First-principles data

crystal & space group & case & theory & remark & result \\
\hline
Mo$_{4}$Al$_{3}$ & P6/mmm, hexagonal & - & r2SCAN & - & formation energy from the elements -0.2 eV/atom \\
LiSr2AsO & P4/mmm & - & r2SCAN & - & average volume per atom 21 Å^3/atom \\
BaYTe2F & P4/mmm & - & PET-MAD-S 1.6+D3(BJ) (machine-learned potential) & without LO-TO splitting & ω$_{max}$(Γ) 379 cm^-1 \\
NbIr & P4/mmm & - & SevenNet-l3i5 (machine-learned potential) & without LO-TO splitting & ω$_{max}$(Γ) 172 cm^-1 \\
full-Heusler TaFe2Al & Fm-3m & +0.8% biaxial strain in the (110) plane & r2SCAN & - & strain energy per atom 2.425 meV per atom; half-trace of the in-plane stress tensor (compression negative) 3.926 GPa \\
AsSeBr & P2$_{1}$/m, monoclinic & - & PET-MAD-S 1.6+D3(BJ) (machine-learned potential) & without LO-TO splitting & ω$_{max}$(Γ) 251 cm^-1 \\
Ga2AsSb & Pmm2 & - & PET-OMAD-S (machine-learned potential) & - & Voigt–Reuss–Hill shear modulus 30.68 GPa; Young's modulus E in the Hill approximation 77.52 GPa; isotropic Poisson ratio (VRH) 0.263; Vickers hardness predicted by an empirical model 4.633 GPa; aggregate compressional wave velocity V$_{P}$ 4.176 km s⁻¹; speed of sound (shear waves, polycrystal) 2.367 km s⁻¹ \\
MgRh5 & P-62m & -1% biaxial strain in the (0001) plane & PBEsol & without LO-TO splitting & ω$_{max}$(Γ) 336 cm^-1 \\
TaMn$_{4}$Ru & F$\bar{4}$3m, cubic & -2% (111) biaxial strain & r2SCAN & - & average volume per atom 12 Å^3/atom \\
Au2Al2Se3Te & C2 & - & r2SCAN+D3(BJ) & - & mean clamped-ion dielectric constant 8.186; directionally averaged long-wavelength refractive index 2.861 \\
BeZn$_{4}$Se$_{2}$Te$_{3}$ & Cm, monoclinic & at 2 GPa & DD-r2SCANH & - & calculated band-gap energy 2.6 eV \\
AgNi$_{2}$AlO$_{4}$ & I$\bar{4}$2m, tetragonal & - & PET-OMat-S (machine-learned potential) & doubtful: the cell is unstable against strain in DFT & C11 118.4 GPa; C12 187.0 GPa; C13 104.3 GPa; C33 102.1 GPa; C44 40.94 GPa \\
VTaAl$_{6}$ & P4/mmm, tetragonal & - & PBEsol & doubtful & bulk resistivity at room temperature 30 μΩ-cm \\
LiGaSSe & Cm, monoclinic & - & rVV10 & - & average volume per atom 21 Å^3/atom \\
BaSr$_{5}$Si$_{2}$O$_{10}$ & Fmm2, orthorhombic & - & G0W0+BSE & - & refractive index at 589 nm including excitonic effects 1.877 \\
Be$_{2}$Hg$_{4}$TeSe$_{5}$ & Cm, monoclinic & -3% (001) biaxial strain & HSE06 & - & longest Te–neighbour distance in the first coordination sphere 2.753 angstrom; out-of-plane strain ε$_{⊥}$ for the (001) orientation 2.058 % \\
Li$_{3}$TaSe$_{2}$Te$_{2}$ & Cmm2, orthorhombic & uniaxial ε_[010] = +1.5%, ε$_{⊥}$ = 0 & PBEsol & - & strain energy per atom 0.378 meV per atom; σ$_{uniaxial}$ (tensile > 0) 0.250 GPa \\
diindium pentatelluride (In$_{2}$Te$_{5}$) & I4/m, tetragonal & - & PBEsol & doubtful & mean clamped-ion dielectric constant 16.23; directionally averaged long-wavelength refractive index 4.028 \\
Zn$_{3}$CdO$_{2}$S$_{2}$ & C2, monoclinic & +3% (001) biaxial strain & evGW@r2SCAN & - & calculated min. direct gap 2.428 eV \\
SrLi$_{2}$PtPb & I4mm, tetragonal & - & MACE-MPA-0 (machine-learned potential) & - & average volume per atom 24 Å^3/atom \\
beryllium selenide (BeSe) & P4$_{2}$/mnm, tetragonal & - & r2SCAN & - & lowest zone-center optical phonon frequency (negative if imaginary) 41.49 cm^-1; mean κ$_{lat}$ (T = 300 K) 38.86 W m-1 K-1; κ$_{ph}$(300 K) perpendicular to the c axis 30.97 W m-1 K-1; phonon thermal conductivity along the c-axis at 300 K 54.64 W m-1 K-1; Tr(κ$_{L}$)/3 at 300 K with zero isotopic mass variance 50.34 W m-1 K-1 \\
LuNi$_{2}$Si$_{2}$ & I4/mmm, tetragonal & -2% [100] uniaxial strain & PBEsol+DMFT & - & calculated band-gap energy 0.0 eV \\
NbPd$_{2}$ & I4/mmm, tetragonal & - & HSE06 & - & electronic density of states near the Fermi level (within about 0.2 eV) 0.400 states/eV per atom; ⟨v$_{F}$⟩ 5.224 10⁵ m/s \\
Ir$_{4}$Cd$_{4}$AlB & C2/m, monoclinic & fixed Ir$_{4}$In$_{4}$AlB cell & HSE06 & - & electronic density of states near the Fermi level (within about 0.2 eV) 0.260 states/eV per atom \\
Ti$_{3}$Te & Cmcm, orthorhombic & - & MACE-MPA-0 (machine-learned potential) & - & lowest zone-center optical phonon frequency (negative if imaginary) 59.43 cm^-1 \\
Ag2ScGe & P4/mmm & - & PBEsol & - & electronic density of states near the Fermi level (within about 0.2 eV) 0.575 states/eV per atom; Voigt–Reuss–Hill shear modulus 33.66 GPa; Young's modulus E in the Hill approximation 90.82 GPa; C11 134.9 GPa; C12 105.2 GPa; C13 78.63 GPa \\
In$_{2}$Al$_{3}$As$_{3}$Sb$_{2}$ & Imm2, orthorhombic & - & PBEsol & - & calculated band-gap energy 0.3 eV \\
Ti2TaMo3 & Cmm2 & - & r2SCAN & - & average volume per atom 16 Å^3/atom \\
ordered Mo$_{0.25}$W$_{0.75}$O$_{2}$ & Pm$\bar{3}$m, cubic & - & HSE06 & - & m$_{e}$* 0.86 m_e \\
YCu$_{2}$As$_{2}$ & P$\bar{3}$m1, trigonal & - & PET-OMat-S (machine-learned potential) & - & formation energy from the elements -0.6 eV/atom \\
Al2TeS2 & Cc & - & PBEsol & - & aggregate compressional wave velocity V$_{P}$ 4.412 km s⁻¹; speed of sound (shear waves, polycrystal) 2.535 km s⁻¹; Debye temperature Θ$_{D}$ from the average sound velocity 291.0 K \\
CsK2Sb & Fm-3m & -3% biaxial strain in the (001) plane & r2SCAN & - & strain energy per atom 6.298 meV per atom; half-trace of the in-plane stress tensor (compression negative) -0.835 GPa \\